DFT results

## CuIn2Al3O8 [Cm, no. 8], ε_biax = -1.5% in the (001) plane
MACE-MPA-0 (machine-learned potential) results
energy difference ΔE with respect to the unstrained lattice: 3.644 meV per atom
direction-averaged in-plane stress σ_ip (positive for tension): -3.434 GPa

## MgGeN2 [P3m1, no. 156], under 2 GPa
DFT-PBEsol results
a: 3.194 Å
cell length c: 5.345 Å
ρ: 4.393 g/cm³
average distance from each atom to its closest neighbor: 1.869 Å
longest center-to-vertex distance in the N coordination polyhedron: 2.132 Å
ΔV/V: -1.376 %
experimental value: MgGeN2 (Pna21) at ambient pressure: density 4.41 g/cm³ (X-ray density, X-ray powder diffraction)